Compound; Space group; System; Theory; Remark; Result
reaction Cu(acac)2* → Cu(CH3C(O)CHC(CH2)O)(acac)* + H* on Al/Cu-terminated η2-CuAl(001) (axes b < c < a); -; acac: acetylacetonate; rev-vdW-DF2; "this method missed its lab check; it probably has a faster way to split"; "activation energy (E_a) relative to the adsorbed reactant state 0.70 eV; E_TS − E(gas-phase reactant) -3.70 eV"
uncovered (0001) face of ruthenium; -; "C atom (in C6H6N; bonded to H and 2 C, and to Ru of the surface; C-C 1.43 to 1.44 Å, C-surface Ru 2.49 Å; one of 2 alike) of the adsorbed product of the step aniline → NHPh* + H* (aniline dissociates at a bond to H), coverage 0.99 per nm²"; PBEsol ΔSCF on r²SCAN+rVV10 geometries; "not checked against measurements; the product may have lower forms"; core-level C 1s binding-energy shift (relative to C bonded to H and 2 C in gaseous aniline, C-C 1.39 to 1.40 Å, after adding the adsorbate-free surface's work function) -0.17 eV
gallium zinc oxide (amorphous, 1 Ga per 2 Zn); -; Ga atom (bonded to 4 O at 1.81 to 1.88 Å), defect-free, quenched sample 5; LAK on r²SCAN geometries; "such values missed their lab check; a learned potential made the glass"; nuclear quadrupole coupling constant C_Q of ⁷¹Ga -11.4 MHz
the reaction Sc(N(CH3)2)3* → Sc(N(CH3)2)2* + N(CH3)2* on Sc/Si-terminated ScSi(010) (axes c < a < b); -; -; harmonic transition-state theory on optB88-vdW//rev-vdW-DF2; the same calculation in rev-vdW-DF2 missed its lab check on barriers; "log10 k_f(200 °C) in s⁻¹ 3.1; log10 k_f(300 °C) in s⁻¹ 4.9; log10 k_f(400 °C) in s⁻¹ 6.1; log10 of the backward rate constant in site⁻¹ s⁻¹ at 300 °C and unit coverages 11.7; log₁₀ of the surface reaction probability per collision from the gas phase at 300 °C 0.0"
the reaction SiBrI2* → SiI2* + Br* on Mo/Si-terminated tetragonal MoSi2(110); -; -; rev-vdW-DF2; not checked against measurements; surface reaction energy ΔE, each adsorbate in its own cell -0.12 eV
diamond(111):H at one monolayer, one H bonded to each outermost C atom; -; etch step (*C)3CH + NF2(g) → (*C)3C• + NHF2(g) (NF2• taking H), 0.88 nm² cell; r²SCAN+rVV10; its k-points omit Γ, so the gap may be too wide; vacuum-aligned lowest unoccupied level of the product slab, free of gaseous products -1.84 eV
ZnO; -; Cu_Zn-Mg_Zn complex, charge +1, spin 1, about C1 symmetry, nucleus: O with 1 Cu at 1.90 Å and 3 Zn at 2.04 to 2.05 Å, 1.9 Å from the atom with the most spin; r²SCAN on HSE06 geometries; in a test radical the isotropic part was over 25% off the all-electron value; "¹⁷O isotropic hyperfine coupling constant -25.1 MHz; anisotropic ¹⁷O hyperfine coupling constant b (A∥ = a + 2b) -16.0 MHz"
ordered Mg0.5Zn0.5O; Pmc2_1; Ni_i, an ordered alloy; r2SCAN; -; "QTAIM charge of the Ni atom with the defect in the +2 charge state 1.14 e; QTAIM charge of the Ni atom with the defect in the +1 charge state 0.56 e; QTAIM charge of the Ni atom with the defect in the 0 charge state 0.19 e"
reaction Ti(cyclo[CCHCHCHCH])* → Ti* + cyclo[CCHCHCHCH]* on Al-terminated γ-TiAl(110) precovered with 15.3 Al per nm²; -; 1.37 nm² cell; harmonic transition-state theory on rev-vdW-DF2; "this method missed its lab check on clean surfaces' barriers; the surface itself rearranges; the layer rearranges into a higher form than its reference, and a lower one may exist; the barrier may be far too high, as the path may not begin at the reactant's lowest pose; only an estimate, as no saddle converged"; "log10 k_f(200 °C) in s⁻¹ -11.1; log10 k_f(300 °C) in s⁻¹ -6.8; log10 k_f(400 °C) in s⁻¹ -3.8"
CH2CHCHCH2(ads) → CH2CHCHCH(ads) + H(ads) on Al-terminated Ni2Al3(10-11); -; -; harmonic transition-state theory on rev-vdW-DF2; this method missed its lab check on barriers; "log10 k_f(200 °C) in s⁻¹ -4.3; log10 k_f(300 °C) in s⁻¹ -1.2; log10 k_f(400 °C) in s⁻¹ 1.0; log10 of the backward rate constant in site⁻¹ s⁻¹ at 300 °C and unit coverages 1.6; log₁₀ of the surface reaction probability per collision from the gas phase at 300 °C 0.0"
Zn2SnO4 (P4122) doped with 3.1×10^21 cm^-3 Ce on Zn sites (12.5% substitution); -; periodic array of neutral dopants, site beside 4 O, at the undoped r2SCAN lattice, no spin-orbit coupling; TASK on r²SCAN geometries; not checked against measurements; "M_tot per dopant 1.04 Bohr magnetons; local magnetic moment of Ce 0.96 Bohr magnetons; spin moment on the atoms adjacent to Ce -0.04 Bohr magnetons"
indium gallium oxide (amorphous, 3 In per 1 Ga); -; "O atom (bonded to 4 In; 3.02 Å from the defect) at an O vacancy holding one H (charge +1; as H on metal; the missing O was bonded to 4 In; nearest metals In at 2.2 Å, In at 2.4 Å, In at 2.6 Å, In at 2.7 Å and Ga at 2.9 Å)"; HSE06 on r²SCAN geometries; "such values missed their lab check; a learned potential made the glass"; NQCC C_Q for ¹⁷O 3.45 MHz
CH3 adsorbed on Si-terminated IrSi(011) (axes b < a < c) precovered with 2.5 CH2CHCH2 per nm²; -; 1.57 nm² cell; RPBE//rev-vdW-DF2; "the same calculation in rev-vdW-DF2 missed its lab check on clean surfaces; the layer rearranges into a higher form than its reference, and a lower one may exist"; "binding energy to the surface (negative if bound) -1.71 eV; coverage-induced change in adsorption energy from the clean surface (positive if weaker) 0.59 eV"
diffusion of the interstitial F along the coincidence interface of tetragonal MoSi2(110) with Si-terminated 3C-SiC(111); -; matched at 4:9 surface cells, rotated by 0.1°, SiC strained by -2% and -2.3%; RPBE; "the same calculation in r2SCAN missed its lab check; an idealized interface"; "[-111] migration barrier 1.57 eV; activation energy for in-plane migration normal to [-111] 1.65 eV; lowest-direction migration energy relative to bulk 1.28 eV; migration barrier in the easiest direction minus the bulk's, plus the segregation energy -3.02 eV"
Co 2-atom cluster on α-cristobalite SiO2(101) with 4.9 Cl per square nanometre; -; unreacted with the surface; rev-vdW-DF2; "the same calculation in r2SCAN+rVV10 missed its lab check; rests on an intact structure that is metastable against reacting with the surface; the flat form may be barely stable, or a saddle"; energy change on going from the flat-lying to the heaped or upright form -0.02 eV
a-InGaZnO (In:Ga:Zn = 2:3:1); -; "Ga atom (bonded to 4 O; 3.50 Å from the defect) at interstitial H (charge +1; as a hydroxyl; nearest metals Ga at 2.5 Å, In at 2.6 Å, In at 2.8 Å, In at 2.8 Å and In at 3.1 Å)"; LAK on r²SCAN geometries; "such values missed their lab check; a learned potential made the glass"; nuclear quadrupole coupling constant C_Q of ⁷¹Ga -17.0 MHz